formula, symmetry, system, theory, remark, result
Ca5ZnPb3, P63/mcm, "(11-20) surface, 9.4 Å film", DFT (LDA), doubtful: it includes the strain energy of another functional's geometry, surface energy 1.01 J/m2
Zr2In9, P-3, "Va_{Zr}×, 33-site supercell", DFT-r2SCAN, -, mean outward shift of the defect site's first shell of neighbours -0.084 Å; largest shift of a host atom 0.105 Å
YSc2N3, Pmmn, "Al_{Sc} (site 1 of 2), 1 out of 8", rev-vdW-DF2, doubtful: it includes the strain energy of another functional's geometry, substitution energy 2.55 eV
plutonium(III) oxybromide (100) surface, P4/nmm, film thickness 8.1 Å, PBEsol+SOC, doubtful, work function 3.53 eV
Ti6Bi2P, -, "(10-10) film, about 12 Å thick (on the ordered crystal's own axes), with Ta for the outermost Ti", v2-sregTM, -, density of states within about 0.2 eV of the Fermi level 0.787 states/eV per atom
PdPt3Te8, R-3, -, MACE-MPA-0 (machine-learned potential), -, bulk modulus 70 GPa
Sc8BiSb5, I-4, -, DFT-PBEsol, -, density of states within about 0.4 eV of the Fermi level 0.950 states/eV per atom
Ca7Pd2Au2, Imm2, "(010) surface, 22.9 Å film", GAM, -, density of states within about 0.2 eV of the Fermi level 0.610 states/eV per atom
RuCoCu2 (110) surface, P4/mmm, film thickness 3.5 Å, DFT-PBEsol, -, density of states within about 0.2 eV of the Fermi level 1.260 states/eV per atom; spin polarisation near the Fermi level 2.44 %; largest spin moment on one atom 1.885 μB
Hf2Ni2Au, P4/mbm, "(100) surface, 3.5 Å film", DFT-r2SCAN, -, computed band gap 0.00 eV
Au2As2SeS, Pc, -, vdW-DF3-opt2, doubtful: it includes the strain energy of another functional's geometry, formation energy -0.06 eV/atom
Au2Cu8Ge, C2/m, "(100) surface, 12.6 Å film", r2SCAN+SOC, -, surface energy 1.24 J/m2
YRhAuAg, Pmmm, "Li_{Ag}, 1 out of 8", r2SCAN+SOC, -, substitution energy -0.26 eV
FrKCl2, R-3m, -, DFT-PBEsol, -, shear modulus (Hill average) 7.67 GPa; Young's modulus (Hill average) 19.81 GPa; elastic constant C11 24.37 GPa; elastic constant C12 9.02 GPa; elastic constant C13 13.00 GPa
Ca2Zn4Ga3Al, C222, "Ge_{Ga} (5-fold site), 1 out of 9", HSEsol, -, density of states within about 0.4 eV of the Fermi level 0.267 states/eV per atom
BaSrMgIn (110) surface, F-43m, film thickness 8.8 Å, DFT-HSE06, doubtful, density of states within about 0.2 eV of the Fermi level 0.776 states/eV per atom
Nb2Pt3S8Se2, P-3m1, "Va_{Pt}× (next to 6 Se), 45-site supercell", HISS, "doubtful: the cells may differ in a second way, such as a distortion that only some of them made, so their differences needn't come from the stated change", density of states within about 0.4 eV of the Fermi level 0.139 states/eV per atom
Pd2Se3 (0001) surface, R-3c, film thickness 10.9 Å, DFT-HSE06, -, density of states within about 0.4 eV of the Fermi level 0.351 states/eV per atom
HfZr2TiC2N2, C2/m, -, PET-OMat-S (machine-learned potential), -, volume 11.9 Å³/atom
Si2SSe3, Cm, "Sb_{Si}, Sb doping level: 8.33%", r2SCAN+D3(BJ), -, computed widest gap near the Fermi level 1.524 eV; computed gap between filled and empty levels 0.545 eV
Ga6P2As3Sb, Pmm2, "P_{i}×, 24-atom supercell, referenced to the pure elements", DFT-HSE06, doubtful: it includes the strain energy of another functional's geometry, formation energy 3.37 eV
Ti2MnS6, C2/m, -, DFT-r2SCAN, -, largest spin moment on one atom 3.048 μB
Sr4SbBr5, C2/m, -, optB88-vdW, -, hole mass (harmonic mean over directions) 0.545 m_e
Sc3PtGa5, P-62m, "(10-10) surface, 5.7 Å film", DFT-PBEsol, -, work function 3.81 eV
Hf2W2C3Si, P63/mmc, -, DFT (LDA), -, density of states within about 0.4 eV of the Fermi level 0.359 states/eV per atom
neptunium monotelluride, Fm-3m, -, OFR2, -, net magnetic moment 2.20 μB/atom
ZrNb11Mo20, I4/mmm, -, MS0, -, density of states within about 0.4 eV of the Fermi level 0.588 states/eV per atom
orthorhombic-II hafnium(IV) oxide, -, "Gd_{Hf}, Gd doping level: 6.25%", PBE0, -, computed gap between filled and empty levels 0.000 eV
CaRhSb2 (11-20) surface, R3m, film thickness 8.5 Å, r2SCAN+rVV10, -, electron affinity 3.90 eV
Rb2CaZnF6, Fm-3m, "Br_{F}, 1 out of 24", DD-RSH-CAM, -, computed widest gap near the Fermi level 10.02 eV; computed gap between filled and empty levels 10.02 eV
Ca6In2O, Fm-3m, "S substituting for O, 1 in 4", SevenNet-l3i5 (machine-learned potential), -, substitution energy 2.33 eV
Ta2RuNi5, Cmmm, -, r2SCAN+rVV10, -, density of states within about 0.4 eV of the Fermi level 0.474 states/eV per atom